Calculated properties

1. As₅Ge₂InZn₂ in C222₁: an independent-particle absorption spectrum (r2SCAN+rVV10, shifted to HSE06's gap) birefringence at 589 nm 0.198, refractive index at 589 nm 4.21, calculated height of the onset of absorption above the band gap 0.07 eV